Computed values

| Formula | Space group | Method | ΔHf [eV per atom] | lab value |
|---|---|---|---|---|
| PdTaRbAs2 | I-4m2 | r2SCAN+rVV10 | -0.61 | - |
| LiSbP2Se6 | P-31c | r2SCAN+rVV10 | -0.40 | - |
| CuGeSiP3 | Cc | r2SCAN+rVV10 | -0.20 | - |
| CuTlSb2Te4 | R3m | DFT-r2SCAN | -0.16 | - |
| VO | Pmmn | r2SCAN+rVV10 | -2.28 | VO (cubic, Fm-3m): formation enthalpy = -432 kJ/mol |
| Y2Au2Tl | P4/mbm | DFT-r2SCAN | -0.82 | - |
| Bi2GaLiK2 | Ibam | r2SCAN+rVV10 | -0.50 | - |
| VUCsO6 | Pbcm | DFT-r2SCAN | -2.88 | - |
| CdIn2Se4 | P2/m | r2SCAN+rVV10 | -0.63 | - |
| LuOAt | P21/c | r2SCAN+D4 | -2.81 | - |
| PdK6Te2 | P-62m | r2SCAN+rVV10 | -0.75 | - |
| AgHgSBr | Pmma | r2SCAN+D4 | -0.37 | - |